Calculated properties

Compound & Space group & Method & Remark & Static permittivity \\
\hline
monoclinic BeSnPAs & Cc, monoclinic & GGA-PBEsol & doubtful & 14.3 \\
orthorhombic ZnMg$_{3}$SeS$_{3}$ & Pmm2, orthorhombic & r²SCAN & - & 7.0 \\